When the In-Si pair (In_Ga–Si_Ga) in GaN (charge +1, C1 symmetry, local vibrational mode: the 2nd highest of 7, mainly a stretch of N-Si) is calculated with RPBE at r2SCAN's lattice, the harmonic wavenumber ν̃ is 789 cm^-1.

We ran r2SCAN-D4/SMD//B3LYP-D4 with no outer waters on the aqueous conversion of [HfF4(H2O)4] (dodecahedral, singlet) to [HfF4(H2O)3] (capped trigonal prismatic, singlet) (atom balance closed with H2O(liq)) (remark: not checked against measurements) and found that its standard Gibbs free energy change at 25 °C is -10.6 kJ mol⁻¹.

When an Al atom (bonded to 3 O at 1.78 to 1.80 Å and 1 Al at 2.70 Å; 1.5 Å from the defect's centre; 5.6 Å into the amorphous Al2O3 from the interface) at an O vacancy (charge 0; 4.2 Å into the amorphous Al2O3 from the interface) in a stack of all-amorphous HfO2-on-Al2O3 stack is calculated with HSE06 hybrid DFT (remark: one small model of the interface), the net charge on Al from ground-state IAO population analysis is 0.92 e.

When a P atom occupying an O lattice site (P_O) in monoclinic Ga2O3 (O site with 3 Ga ligands, mean bond length 1.91 Å, net spin moment 0 μB when the charge is +1 and 1 μB when it is 0, metastable geometry at charge +1) is calculated with r2SCAN meta-GGA (remark: a lower electronic state was found; one charge is never the lowest (negative U); from an extrapolated curve; such values missed their lab check), the E(q = 0, R_eq of q = +1) − E(q = 0, R_eq of q = 0) is 2.22 eV.

We ran HSE06 on r2SCAN geometries on an O atom (bonded to 2 In and 1 Zn; 2.79 Å from the defect) at an O vacancy holding one H (charge -1; as H on metal; the missing O was bonded to 1 In, 1 Ga and 1 Zn; nearest metals Ga at 1.5 Å, In at 1.9 Å, Zn at 2.4 Å, Ga at 3.4 Å and Ga at 3.6 Å) in amorphous multicomponent oxide with In, Ga and Zn cations in a mole ratio of 2:1:1 (remark: such values missed their lab check; a learned potential made the glass; it may ionize in a larger cell; metals trap two of the electrons, and in HSE06 such forms are almost never as stable as charge +1) and found that its ¹⁷O C_Q is -4.15 MHz.

When a Pd atom occupying a Si lattice site (Pd_Si) in 4H-SiC (4H polytype, charge +1, spin 1/2, on the hexagonal site of Si, about C3v symmetry, nucleus: Si with 4 C at 1.86 to 1.88 Å, 1.86 Å from the atom with the most spin, mean of 3 alike) is calculated with r2SCAN on HSE06 geometries, the net spin within the atom's Voronoi cell is 0.007 electrons.

When planar-constrained hexagonal h-GaN with 33.3% of the cations replaced by Gd (epitaxial constraint: wurtzite-phase (0001), biaxial strain +3%, single quasirandom configuration, Ga32Gd16N48) is calculated with GGA-PBEsol (remark: not checked against measurements), the energy above the wurtzite film is 227.7 meV per formula unit.

We ran harmonic transition-state theory on rev-vdW-DF2 on the reaction Ta(NH2)Cp(CO)3* → Ta(NH2)Cp(CO)2* + CO* on N-terminated ε-TaN(10-11) (remark: this method missed its lab check on barriers; no saddle was found on the path) and found that its base-10 logarithm of the forward reaction rate constant in s⁻¹ at 200 °C is 12.2, its base-10 logarithm of the forward reaction rate constant in s⁻¹ at 300 °C is 12.6, its base-10 logarithm of the forward reaction rate constant in s⁻¹ at 400 °C is 12.9 and its log10 of the reverse reaction rate per site in s⁻¹ at unit coverages and 300 °C is 0.0.

We ran r2SCAN meta-GGA on an O atom (bonded to 3 Ga at 1.85 to 1.89 Å) in a-InGaO (In:Ga = 1:1) (defect-free, melt-quenched sample 8) (remark: such values missed their lab check; a learned potential made the glass) and found that its ¹⁷O C_Q is 4.49 MHz and its asymmetry η_Q of the quadrupole coupling tensor is 0.42.

When N on O's site with added H near the interface of amorphous Al2O3 on amorphous InGaZnO4 (0.2 Å into the amorphous InGaZnO4 from interface 1) is calculated with HSE06 hybrid DFT (remark: one site in one model; the passivant doesn't stay bonded at the defect; its depth differs with its charge; this method missed its lab check), the A_iso(14N) of the atom with the highest spin population, q = +5 is 44.5 MHz.

When GaCl3 on Si(111) whose top Si atoms each carry one H (not dissociated, surface concentration 0.87E14 cm-2) is calculated with RPBE-D3//r2SCAN+rVV10 (remark: not checked against measurements; counts from the monomer, though the vapour can be largely dimers), the ΔE_ads (negative means binding) is -0.52 eV.

We ran r2SCAN+rVV10 on an O dangling bond with a single Hf back neighbor near the interface of an amorphous HfO2 film on monolayer WSe2 (1.2 Å into the amorphous HfO2 from interface 1, total charge 0, reaction: O-H → bare O + H on a nearby anion) (remark: one path at one site in one model; only H's modes are counted, with one too many at the saddle; not checked against measurements) and found that its ΔE_ZPE‡ (forward, H) is -0.019 eV, its zero-point energy correction to the forward activation energy, with deuterium is -0.013 eV, its zero-point shift of the backward barrier, protium is -0.030 eV, its ZPVE correction to the reverse reaction barrier with D is -0.022 eV, its zero-point energy correction to the reaction energy, with hydrogen is 0.012 eV and its change in reaction energy due to zero-point energy, deuterated is 0.008 eV.

We ran PBEsol + non-self-consistent spin-orbit coupling on rescaled r2SCAN geometries on a freestanding 0.66-nm-thick (112)-oriented thin film of NbP (space group I4_1md) (6-atomic-layer slab with inequivalent surfaces, ordered N overlayer adsorbed on the Nb-terminated top at a coverage of 3.4 atoms nm⁻², current in the [11-1] direction at 300 K) (remark: not checked against measurements; functionals differ widely on its moments; very sensitive to the Fermi level) and found that its ballistic conductance per unit width is 1.88 G₀/nm, its ballistic electrical conductance divided by cross-section area is 0.224 ×10¹⁵ S/m², its ballistic conductance per area normalized to the bulk value is 6.36, its σ/σ_bulk (same constant τ) is 3.35 and its ballistic conductance relative to the clean film along the same crystal direction is 0.602.

When an ordered alloy with tellurium at a site fraction x = 1/16 on the copper sublattice of Cu (space group Fm-3m) (Cu15Te (neutral, Im-3m), loaded in tension along [110] with the transverse and shear stresses relaxed) is calculated with GGA-PBEsol, the true tensile stress σ at ε = 1% is 1.12 GPa, the true tensile stress σ at ε = 2.5% is 2.43 GPa, the true tensile stress σ at ε = 5% is 3.62 GPa, the true tensile stress σ at ε = 6.2% is 3.84 GPa, the true tensile stress σ at ε = 7.5% is 3.91 GPa and the true tensile stress σ at ε = 8.8% is 3.81 GPa.

We ran RPBE//rev-vdW-DF2 on the reaction MoOCl* → MoCl* + O* on Mo/Si-terminated tetragonal MoSi2(110) (remark: this method puts whole depositions too far uphill) and found that its energy of reaction with all species adsorbed separately is 0.60 eV.

When the recoil ejection of H from the surface of pristine Mo(110) after an uptake of 14.3 H atoms nm⁻² (outermost H atom with 3 H-Mo bonds to the surface, recoil along the outward surface normal, 0.84 nm² cell, 0 K) is calculated with r2SCAN molecular dynamics (remark: not checked against measurements), the estimated final outward KE of ejected H following a recoil of 3.303 eV is 0.08 eV and the estimated final outward KE of ejected H following a recoil of 4.724 eV is 1.53 eV.

When the intermediate in the aqueous cleavage of the Si-N bond of Si(OH)3-NHSiH3 (a cluster model of silicon nitride) by HF (4 further explicit waters, etchant at 1 mol/L, associative path; at this point: adduct) is calculated with B3LYP-D4/C-PCM, the Si–N(leaving group) distance is 1.990 Å, the length of the new Si-F bond is 1.701 Å and the entering group–reaction centre–leaving group bond angle is 176 deg.

When Au in an interstitial position (Au_i) in cubic BAs (space group F-43m) is calculated with r2SCAN meta-GGA, the distance between Au and its nearest neighbor B in the +1 charge state is 2.05 Å, the distance between Au and its nearest neighbor B in the 0 charge state is 2.05 Å and the distance between Au and its nearest neighbor B in the -1 charge state is 1.97 Å.

When the reaction MoF6* + SiI3* → MoF5* + SiFI3* on the Si-terminated Mo5Si3(110) surface is calculated with harmonic transition-state theory on r2SCAN+rVV10//rev-vdW-DF2 (remark: the same calculation in rev-vdW-DF2 missed its lab check on barriers; the path may rise further; a much lower path may exist; only an estimate, as no saddle converged; further bonds break past the saddle), the log10(k_f/s⁻¹) at 200 °C, per site at unit coverages is -3.2, the log10(k_f/s⁻¹) at 300 °C, per site at unit coverages is -0.3, the log10(k_f/s⁻¹) at 400 °C, per site at unit coverages is 1.7 and the log10 of the reverse reaction rate per site in s⁻¹ at unit coverages and 300 °C is -0.3.

We ran ωB97M-V//ωB97X-D3(BJ) on the gas-phase dissociation V(SiMe3)Cl3⁺ (rearranged) → V(SiMe3)Cl2⁺ (rearranged) + Cl (remark: not checked against measurements) and found that its dissociation energy D_0 is 3.28 eV.

When an atom of antimony in place of silicon at the coincidence boundary between Si-terminated (111) NiSi2 and Ta-terminated (0001) TaN of the WC structure type (one impurity atom per 0.88 nm², near-coincidence match of 7:12 surface cells, in-plane rotation 10.9°, misfit accommodated by straining TaN -1% and -1%) is calculated with r2SCAN meta-GGA (remark: not checked against measurements; an idealized interface, with no sites tried inside the TaN; the host has moments that may be an artifact; the conductor would break within itself first), the E_seg^surf for solute left on TaN after separation (reference: substitutional site in bulk NiSi2, negative if bound) is -3.34 eV.

We ran LAK on r2SCAN geometries on an O atom (bonded to 1 Ga and 3 Zn; to 1 Ga and 2 Zn without the defect; 3.30 Å from the defect) at interstitial H (charge -1; as a hydroxyl; nearest metals Zn at 2.4 Å, Zn at 2.4 Å, Zn at 2.5 Å, Zn at 2.6 Å and Ga at 2.7 Å) in a-GaZnO (Ga:Zn = 1:1) (remark: such values missed their lab check; a learned potential made the glass; metals trap two of the electrons; includes a lasting rearrangement of the glass) and found that its ¹⁷O C_Q is -2.52 MHz.

We ran r2SCAN on r2SCAN+rVV10 geometries on a Pt atom (bonded to 7 C) of intact adsorbed Pt(MeCp)Me3 on pristine cobalt (0001) substrate (θ = 1.19 nm⁻²) (remark: at best metastable, as a reacted form is lower) and found that its Pt Bader charge (ground state) is 0.48 e.

We ran r2SCAN meta-GGA on the Sc-Si pair (Sc_Zr–Si_Zr) in monoclinic ZrO2 (space group P2_1/c) (charge -1, C1 symmetry, atom: the defect's Si, with 4 O as neighbours) and found that its highest single-atom vibrational wavenumber with all other atoms frozen is 637 cm^-1, its second-highest vibrational wavenumber from the single-atom partial Hessian (all other atoms frozen) is 628 cm^-1 and its Einstein-oscillator wavenumber ν̃_E for one atom vibrating along its axis of smallest force constant in an otherwise rigid lattice is 521 cm^-1.